DFT results

At the r2SCAN level, AgIn5(110) surface in No. 123 (thickness t = 9.2 Å) shows a mean NN distance of 3.038 Å, a vertical distance between the film's topmost and bottommost nuclei of 7.405 Å and a smallest interatomic separation of 2.847 Å.
At the r2SCAN level, AsAuTe(100) surface in No. 12 (thickness t = 5.7 Å) shows a mean NN distance of 2.489 Å, a vertical distance between the film's topmost and bottommost nuclei of 5.135 Å and a smallest interatomic separation of 2.416 Å.
At the r2SCAN level, GaScTa(100) surface in No. 129 (thickness t = 9.7 Å) shows a mean NN distance of 2.761 Å, a vertical distance between the film's topmost and bottommost nuclei of 7.887 Å and a smallest interatomic separation of 2.715 Å.
According to r2SCAN, BClN2Zr(100) surface in No. 119 (thickness t = 7.8 Å) has a mean NN distance of 1.733 Å, a vertical distance between the film's topmost and bottommost nuclei of 6.378 Å and a smallest interatomic separation of 1.305 Å.
According to r2SCAN, the (11-20) surface of Zr4ZnInC2 in P-6m2 (5.0 Å film) has a mean NN distance of 2.343 Å, a vertical distance between the film's topmost and bottommost nuclei of 3.228 Å and a smallest interatomic separation of 2.148 Å.
At the PBEsol level, the (010) surface of Fe2HfSi2 in Pbcm (13.9 Å film) (remark: doubtful) shows a mean NN distance of 2.353 Å, a vertical distance between the film's topmost and bottommost nuclei of 13.30 Å and a smallest interatomic separation of 2.208 Å.
According to HSE06, the (110) surface of BeHgS2 in I-42d (3.8 Å film) has a mean NN distance of 2.122 Å, a vertical distance between the film's topmost and bottommost nuclei of 2.722 Å and a smallest interatomic separation of 2.006 Å.
At the r2SCAN level, the (10-10) surface of PtAgBi2 in P-3m1 (11.5 Å film) shows a mean NN distance of 2.801 Å, a vertical distance between the film's topmost and bottommost nuclei of 10.02 Å and a smallest interatomic separation of 2.749 Å.